First-principles data

Task: estimate the SevenNet-l3i5+D3(BJ) (machine-learned potential) result for tetragonal ordered Sc0.5In0.5N (P4/mmm) (uniaxially strained by -3% along [110]).
Answer: lowest optical phonon at the zone centre (negative if imaginary) 143.9 cm⁻¹

Task: estimate the HSE06@PBE result for InAlSb2 (P3m1).
Answer: calculated smallest direct gap 0.989 eV

Task: estimate the rev-vdW-DF2 result for trigonal SnVS2Se2 (P3m1) (under biaxial strain of -0.8% in the (0001) plane).
Answer: calculated band gap 0.0 eV

Task: estimate the Stillinger-Weber (force field) result for trigonal ordered Hg0.5Zn0.5S (P3m1) (in the unit cell of HgZnSe2).
Answer: lowest optical phonon at the zone centre (negative if imaginary) 77.93 cm⁻¹